Computed values

Compound & System & Functional & e33 (clamped-ion) [C/m2] & Internal-strain contribution to the piezoelectric constant e33 [C/m2] & Clamped-ion component C33 of the elastic tensor [GPa] \\
\hline
wurtzite AlN co-doped with Mg (8.33% of cation sites) and Hf (8.33% of cation sites) & (0001) film at 0% biaxial strain, one quasi-random Al40Mg4Hf4N48 cell, single domain & r²SCAN+rVV10 & -0.43 & 2.34 & 432 \\
polar Pca2₁ ZrO$_2$ with cation-site fractions of 3.12% In and 3.12% Ta & stress-free, one quasi-random Zr30InTaO64 cell, single domain, axis 1 the long one and 3 along the polarization as counted from fluorite & r²SCAN+rVV10 & 0.66 & -2.33 & 423 \\